trigonal La3Mg2Ga (space group P-3m1) by PBEsol => formation energy per atom -0.24 eV/atom
cubic NbW3 (space group Fm-3m) by PBEsol => formation energy per atom -0.07 eV/atom